First-principles data

crystal  space group  theory  formation energy [eV/atom]  measured
AgAlCu₂Ir₂Zn₄  R3̄m, #166  r²SCAN+rVV10  -0.26  -
Ba₂Ir₂S₅  Pca2₁, #29  DFT-r2SCAN  -1.31  -
Mg2Fe2Se5  C2/m  DFT-r2SCAN  -0.79  -
Cd₂InLi₄S₈V  P2, #3  DFT-r2SCAN  -1.09  -
BeRbSb  P6̄m2, #187  DFT-r2SCAN  -0.33  -
NiSn₆V₂  I4/mcm, #140  DFT-r2SCAN  -0.02  -
Be3SiB2  P31  DFT-r2SCAN  -0.04  -
HfO₆Pd₂  Pnnm, #58  DFT-r2SCAN  -1.49  -
HfO2  P321  DFT-r2SCAN  -3.73  HfO2 (monoclinic, P21/c): formation enthalpy -1144.7 kJ/mol (298 K)
Co₂In₄SnZr₄  P2/m, #10  DFT-r2SCAN  -0.41  -
BaV2O2F8  P-1  DFT-HSE06  -3.15  -
GaAl3O6  P-3m1  DFT-r2SCAN  -2.73  -